Calculated properties

r2SCAN run on MgZrN2 [I41/amd] finished: electronic permittivity by r2SCAN = 8.04
r2SCAN run on Ba2Ag2HfSe5 [C2/m] finished: electronic permittivity by r2SCAN = 8.14
r2SCAN run on Na4AlHfSi2O8(PO4) [Cc] finished: electronic permittivity by r2SCAN = 2.69
r2SCAN run on NaInGeSe4 [I-4] finished: electronic permittivity by r2SCAN = 5.88